According to MACE-MPA-0 (machine-learned potential), ZrInAl2 (space group No. 119) has a G_VRH of 72.23 GPa, an E_VRH of 173.6 GPa, a single-crystal elastic constant C11 of 176.8 GPa, a single-crystal elastic constant C12 of 92.60 GPa, a single-crystal elastic constant C13 of 36.90 GPa and a single-crystal elastic constant C33 of 189.6 GPa.

At the MACE-MPA-0 (machine-learned potential) level, CoFeB2 (space group No. 38) shows a G_VRH of 150.7 GPa, an E_VRH of 375.1 GPa, a Voigt-Reuss-Hill Poisson ratio ν_VRH of 0.245, an aggregate compressional wave velocity VP of 7.840 km/s, a transverse sound velocity vt of the polycrystalline aggregate of 4.557 km/s and a ΘD (elastic) of 758.9 K.

According to MACE-MPA-0 (machine-learned potential), SrAg2Se2 (space group No. 164) has a G_VRH of 16.52 GPa, an E_VRH of 44.34 GPa, a single-crystal elastic constant C11 of 74.00 GPa, a single-crystal elastic constant C12 of 36.05 GPa, a single-crystal elastic constant C13 of 31.24 GPa and a single-crystal elastic constant C33 of 76.22 GPa.

At the DFT (PBEsol) level, Sc5AlN6 (space group P2/m) shows a G_VRH of 159.4 GPa, an E_VRH of 384.1 GPa, a Voigt-Reuss-Hill Poisson ratio ν_VRH of 0.205, an aggregate compressional wave velocity VP of 9.966 km/s, a transverse sound velocity vt of the polycrystalline aggregate of 6.072 km/s and a ΘD (elastic) of 904.8 K.

According to PET-OMAD-S (machine-learned potential), TaMoSi2P2 (space group No. 99) has a G_VRH of 104.5 GPa, an E_VRH of 263.8 GPa, a single-crystal elastic constant C11 of 282.1 GPa, a single-crystal elastic constant C12 of 138.8 GPa, a single-crystal elastic constant C13 of 113.3 GPa and a single-crystal elastic constant C33 of 381.7 GPa.

According to SevenNet-l3i5 (machine-learned potential), Cs2ZnSi (space group No. 63) has a G_VRH of 6.63 GPa, an E_VRH of 16.94 GPa, a Voigt-Reuss-Hill Poisson ratio ν_VRH of 0.278, an aggregate compressional wave velocity VP of 2.337 km/s, a transverse sound velocity vt of the polycrystalline aggregate of 1.296 km/s and a ΘD (elastic) of 128.1 K.

At the PET-MAD-S 1.6 (machine-learned potential) level, Ga3AlNP3 (space group No. 25) shows a G_VRH of 61.33 GPa, an E_VRH of 152.4 GPa, a Voigt-Reuss-Hill Poisson ratio ν_VRH of 0.242, a hardness (Vickers, empirical estimate) of 9.261 GPa, an aggregate compressional wave velocity VP of 6.709 km/s and a transverse sound velocity vt of the polycrystalline aggregate of 3.913 km/s.

According to DFT (PBEsol), GaSbO4 (space group No. 12) has a G_VRH of 55.25 GPa, an E_VRH of 148.7 GPa, a Voigt-Reuss-Hill Poisson ratio ν_VRH of 0.345, an aggregate compressional wave velocity VP of 6.436 km/s and a transverse sound velocity vt of the polycrystalline aggregate of 3.129 km/s.